According to r²SCAN, Ag at the Ir position in IrSi₂Y₂ in C2/m, monoclinic (1 in 6) has an electronic density of states near the Fermi level (within about 0.4 eV) of 0.559 states/eV per atom.

According to LDA, a neutral Si antisite on the Mo site in MoO₆Si₂ in C2/c, monoclinic (36-atom cell) has an electronic density of states near the Fermi level (within about 0.4 eV) of 0.239 states/eV per atom.

At the GGA-PBEsol level, Cu₁₁Sb₃ in Pm, monoclinic shows an electronic density of states near the Fermi level (within about 0.4 eV) of 0.242 states/eV per atom.

According to r²SCAN, HfIr₄Sb₄Zr₃ in P-42m, tetragonal has an electronic density of states near the Fermi level (within about 0.4 eV) of 0.239 states/eV per atom, a shear modulus (VRH average) of 67.48 GPa, an E_VRH of 176.2 GPa, a single-crystal elastic constant C11 of 251.4 GPa, a single-crystal elastic constant C12 of 102.2 GPa and a single-crystal elastic constant C13 of 101.9 GPa.

According to BEEF-vdW, CaMg₅Sc₄ in P4/mmm, tetragonal has an electronic density of states near the Fermi level (within about 0.4 eV) of 1.079 states/eV per atom.

At the MS1 level, AgAuIn₄ in P4/mmm, tetragonal shows an electronic density of states near the Fermi level (within about 0.4 eV) of 0.325 states/eV per atom.

At the r2SCAN+SOC level, a neutral Rh antisite on the Al site in AlNbRh₂ in P4/mmm, tetragonal (32-atom cell) shows an electronic density of states near the Fermi level (within about 0.4 eV) of 0.634 states/eV per atom.

At the GGA-PBEsol level, Al at the Si position in CSc₃Si in Pm-3m, cubic (1 in 7) shows an electronic density of states near the Fermi level (within about 0.4 eV) of 0.406 states/eV per atom.

According to vdW-DF3-opt2, Mg3Y3IrAgCu in P3 has an electronic density of states near the Fermi level (within about 0.4 eV) of 0.766 states/eV per atom.

At the TASK level, As at the Al position in beta-AlCo (25% As) shows an electronic density of states near the Fermi level (within about 0.4 eV) of 0.278 states/eV per atom, a spin polarisation of the electronic states near the Fermi level of 40.97 %, a net spin magnetisation per cell of 2.543 μB and a maximum site-projected spin moment of 0.725 μB.

At the HSE06 level, a neutral Cd antisite on the Mg site in Cd₂Mg₂S₃Te in Cmmm, orthorhombic (32-atom cell) shows an electronic density of states near the Fermi level (within about 0.4 eV) of 0.050 states/eV per atom.

According to r²SCAN, a neutral Co antisite on the Mg site in CoMgRhSi in F-43m, cubic (32-atom cell) has an electronic density of states near the Fermi level (within about 0.4 eV) of 0.387 states/eV per atom, a spin polarisation of the electronic states near the Fermi level of 30.29 %, a net spin magnetisation per cell of 7.601 μB and a maximum site-projected spin moment of 2.095 μB.

According to mBEEF, O at the N position (site 1 of 3) in C₂N₅Nb₆Ta in P-6m2, hexagonal (6.67% O) has an electronic density of states near the Fermi level (within about 0.4 eV) of 0.333 states/eV per atom.

At the LDA level, Zr at the Hf position (site 1 of 4) in C₆Hf₄NbTi in P3m1, trigonal (1 in 16) shows an electronic density of states near the Fermi level (within about 0.4 eV) of 0.215 states/eV per atom.

At the GGA-PBEsol level, a neutral Si antisite on the Ni site (next to 3 Ge and 3 Ni) in GeNi₄SiSr₂ in P-3m1, trigonal (32-atom cell) shows an electronic density of states near the Fermi level (within about 0.4 eV) of 0.578 states/eV per atom.

At the r2SCAN+rVV10 level, In substituting for Mg in MgYAu2 in P63/mmc (1 in 8) shows an electronic density of states near the Fermi level (within about 0.4 eV) of 0.490 states/eV per atom.

According to GGA-PBEsol, As substituting for Sn in SrIr2SnSb in P4/nmm (25% As) has an electronic density of states near the Fermi level (within about 0.4 eV) of 0.553 states/eV per atom.

According to GGA-PBEsol, Bi at the In position (4-fold site) in In₇Pt₃ in Im-3m, cubic (1 in 28) has an electronic density of states near the Fermi level (within about 0.4 eV) of 0.245 states/eV per atom.

At the r2SCAN+SOC level, Cd at the In position in B₄InP₅ in Imm2, orthorhombic (1 in 5) shows an electronic density of states near the Fermi level (within about 0.4 eV) of 0.085 states/eV per atom.

At the r²SCAN level, Sr2In3 in Fdd2 shows an electronic density of states near the Fermi level (within about 0.4 eV) of 0.498 states/eV per atom.

According to LDA, AlAsIn₂N₂ in P3m1, trigonal has an electronic density of states near the Fermi level (within about 0.4 eV) of 0.086 states/eV per atom.

According to GGA-PBEsol, Pd substituting for Au (site 3 of 3) in La2Au4CuGa3 in P-4m2 (25% Pd) has an electronic density of states near the Fermi level (within about 0.4 eV) of 0.579 states/eV per atom.

At the r²SCAN level, Ca₂CuGe₃Pt₄ in P-4m2, tetragonal shows an electronic density of states near the Fermi level (within about 0.4 eV) of 0.465 states/eV per atom.

According to GGA-PBEsol, Sc at the Ti position (site 1 of 2) in C₅MoTi₄ in R-3m, rhombohedral (1 in 16) has an electronic density of states near the Fermi level (within about 0.4 eV) of 0.254 states/eV per atom.

According to TM, Ir₅Nb₂Ta₂ in Immm, orthorhombic (remark: doubtful: the cells may differ in a second way, such as a distortion that only some of them made, so their differences needn't come from the stated change) has an electronic density of states near the Fermi level (within about 0.4 eV) of 0.589 states/eV per atom.

At the r²SCAN level, S substituting for As in In3AlN3As in P3m1 (1 in 4) shows an electronic density of states near the Fermi level (within about 0.4 eV) of 0.049 states/eV per atom.

At the GGA-PBEsol level, In at the Ni position (6-fold site) in La₂Ni₂O₅ in C2/c, monoclinic (1 in 8) (remark: doubtful: the moment doesn't fit the electron count, so bands are partly filled on this k-mesh) shows an electronic density of states near the Fermi level (within about 0.4 eV) of 0.197 states/eV per atom, a spin polarisation of the electronic states near the Fermi level of -46.61 %, a net spin magnetisation per cell of 3.577 μB and a maximum site-projected spin moment of 1.147 μB.

According to MVS, Hf₁₀NiPd in C2/m, monoclinic has an electronic density of states near the Fermi level (within about 0.4 eV) of 0.998 states/eV per atom.

According to r²SCAN, a neutral Ge antisite on the Si site (site 2 of 5) in CGe₂Si₅ in P3m1, trigonal (32-atom cell) has an electronic density of states near the Fermi level (within about 0.4 eV) of 0.067 states/eV per atom.

According to HSE06, Ba2La2Co4O11 in Pmmm has an electronic density of states near the Fermi level (within about 0.4 eV) of 0.100 states/eV per atom, a spin polarisation of the electronic states near the Fermi level of 47.30 % and a maximum site-projected spin moment of 2.601 μB.

According to LDA, AuCu₃ in I4/mmm, tetragonal has an electronic density of states near the Fermi level (within about 0.4 eV) of 0.270 states/eV per atom.

According to GGA-PBEsol, Nb at the W position in O₅TiW in Pmm2, orthorhombic (25% Nb) has an electronic density of states near the Fermi level (within about 0.4 eV) of 0.234 states/eV per atom.